First-principles data

Stillinger-Weber (force field) gives the (010) facet of cadmium mercury telluride (CdHg2Te3) (space group Imm2, No. 44) (20.8 Å slab) a surface energy γ of 0.4 J/m2.
PBEsol+D3 gives a sheet of Ga2SbAs (space group P4mm, No. 99) (2L) (remark: doubtful) a vacuum work function of 4.8 eV.
LDA+SOC predicts that tantalum sulfide (TaS2) (space group R-3m, No. 166) has a DOS within ~0.2 eV of EF of 0.508 states/eV per atom and a mean carrier speed at the Fermi energy of 5.118 10⁵ m/s.
DFT (PBEsol) gives the (11-20) surface of In5PAs4 (space group R3m) (6.4 Å film) an ionization potential of 5.0 eV.
WC predicts that substitutional Hf on the Zr site (Hf(Zr)) in ZrCuSiAs (space group P4/nmm, No. 129) (25% Hf-doped) has a DOS within ~0.4 eV of EF of 0.211 states/eV per atom.
DFT-LDA predicts that the (10-10) surface of wurtzite CdSe (space group P63mc) (14.9 Å film) (remark: doubtful: it includes the strain energy of another functional's geometry) has a surface energy γ of 0.4 J/m2.
DFT (PBEsol) predicts that the (110) surface of rock-salt SrTe (space group Fm-3m) (7.0 Å film) has an ionization potential of 3.8 eV.
DFT-LDA gives sinoite (Si2N2O) a calculated bandgap energy of 4.7 eV.
SCAN predicts that BiSbSe2Te (space group R3m, No. 160) (remark: doubtful: it includes the strain energy of another functional's geometry) has a formation enthalpy of -0.2 eV per atom.
DFT (PBEsol) predicts that a (111) film of Au (about 12 Å thick, with Fe for the outermost Au) has a vacuum work function of 4.5 eV.
DFT-LDA predicts that a sheet of AlOCl (space group Pmmn, No. 59) (3L) has an energy of cleavage of 0.2 J/m2.
DFT-LDA predicts that the (100) facet of gallium aluminum arsenide (GaAlAs2) (space group C2, No. 5) (20.3 Å slab) has an ionization potential of 5.2 eV.
DFT (PBEsol) gives substitutional N on the O site (N(O)) (site 2 of 3) in beta-MgSO4 (6.25% N-doped) a unit-cell parameter a of 8.646 angstrom, a lattice parameter b of 6.713 angstrom, a c of 4.780 angstrom, a mean distance between the dopant and the closest atom of 1.561 angstrom and a relative change in volume per atom of 1.660 %.
rev-vdW-DF2 predicts that a sheet of NbS2Cl2 (space group C2/m, No. 12) (2L) has an energy of cleavage of 0.3 J/m2.
DFT (PBEsol) predicts that magnesium zinc aluminum sulfide (MgZnAl4S8) (space group F-43m, No. 216) has a bulk modulus B of 89 GPa.
r2SCAN+rVV10 gives a sheet of SnBiSbS4 (space group R3m, No. 160) (1 layer thick) (remark: doubtful) a CBM depth below vacuum of 5.2 eV.